First-principles data

Cs2F6LiTl in Fm-3m was studied in DFT-HSE06, where its calculated smallest valence-to-conduction band separation at the same k-point equals 5.53 eV, its volumetric mass density equals 5.68 g/cm3 and its energy above the lowest-energy combination of other phases equals 35 meV per atom.
Within DFT-HSE06, AlAsCaS in P3m1 is found to have a calculated band gap of 2.50 eV.
Ba4O9Ta2 in P-3m1 was studied in DFT-HSE06, where its formation energy from the elements equals -3.02 eV per atom.
Within G0W0@r2SCAN, BrInSe in R3m (start: r²SCAN) is found to have a minimum direct G0W0 band gap (r2SCAN starting point) of 2.90 eV and a minimum direct gap minus fundamental gap from G0W0 on top of r2SCAN of 0.08 eV.